Calculated properties

| formula | space group | system | functional | result |
|---|---|---|---|---|
| PtCu4 (10-11) | R-3m | slab thickness = 6.8 Å | MACE-MPA-0 (machine-learned potential) | γ_surf 1.54 J m⁻² |
| Bi2Ge2O7 | Fd-3m | - | SevenNet-l3i5+D3(BJ) (machine-learned potential) | volume per atom 12.1 Å³ per atom |